Calculated properties

crystal  space group  method  result
orthorhombic La₃Cu₂Zn₂Si₄  Immm  r²SCAN  average La Bader charge 1.47 e; average Cu Bader charge -0.30 e; average Zn Bader charge -0.41 e; average Si Bader charge -0.75 e
orthorhombic Mg₄GaGe₃  Pmm2  r²SCAN  average Mg Bader charge 1.58 e; average Ga Bader charge -1.37 e; average Ge Bader charge -1.65 e